Simulation summary

compound	space group	functional	result
B2Rh3	R-3c, no. 167	DFT-r2SCAN	mean Bader basin volume (Rh) 14.8 Å³; mean Bader basin volume (B) 6.3 Å³
ScTeBr	Pmmn	r2SCAN+rVV10	mean Bader basin volume (Sc) 11.3 Å³; mean Bader basin volume (Te) 41.3 Å³; mean Bader basin volume (Br) 38.1 Å³
SrCa2F6	I4/mmm	DFT-r2SCAN	mean Bader basin volume (Sr) 15.8 Å³; mean Bader basin volume (Ca) 11.6 Å³; mean Bader basin volume (F) 14.9 Å³
SnY	Cmcm, no. 63	DFT-r2SCAN	mean Bader basin volume (Y) 18.7 Å³; mean Bader basin volume (Sn) 36.6 Å³
InMgScZr	Pmmm, no. 47	DFT-r2SCAN	mean Bader basin volume (Sc) 14.3 Å³; mean Bader basin volume (Mg) 9.3 Å³; mean Bader basin volume (Zr) 28.0 Å³; mean Bader basin volume (In) 37.1 Å³
DyP2Se6Tl	P21, no. 4	r2SCAN+rVV10	mean Bader basin volume (Tl) 29.6 Å³; mean Bader basin volume (Dy) 16.8 Å³; mean Bader basin volume (P) 14.7 Å³; mean Bader basin volume (Se) 30.4 Å³
ordered Ag2Ga2.5Al0.5	P2/m, no. 10	DFT-r2SCAN	mean Bader basin volume (Ag) 18.2 Å³; mean Bader basin volume (Ga) 17.1 Å³; mean Bader basin volume (Al) 13.5 Å³
LaRuSn	Pnma, no. 62	DFT-r2SCAN	mean Bader basin volume (La) 22.7 Å³; mean Bader basin volume (Ru) 23.1 Å³; mean Bader basin volume (Sn) 24.2 Å³
Fe3Ni12Ti	P4/mmm, no. 123	DFT-r2SCAN	mean Bader basin volume (Ti) 8.8 Å³; mean Bader basin volume (Fe) 10.1 Å³; mean Bader basin volume (Ni) 11.4 Å³
Ag2BaZn3	Cmcm, no. 63	DFT-r2SCAN	mean Bader basin volume (Ba) 28.2 Å³; mean Bader basin volume (Ag) 22.0 Å³; mean Bader basin volume (Zn) 18.8 Å³
Y5AgAl2	I4/mcm	DFT-r2SCAN	mean Bader basin volume (Y) 21.1 Å³; mean Bader basin volume (Ag) 42.8 Å³; mean Bader basin volume (Al) 34.6 Å³
C6H8CdClO3P	C2/c, no. 15	r2SCAN+rVV10	mean Bader basin volume (Cd) 14.9 Å³; mean Bader basin volume (H) 5.7 Å³; mean Bader basin volume (C) 11.4 Å³; mean Bader basin volume (P) 4.5 Å³; mean Bader basin volume (O) 16.3 Å³; mean Bader basin volume (Cl) 31.1 Å³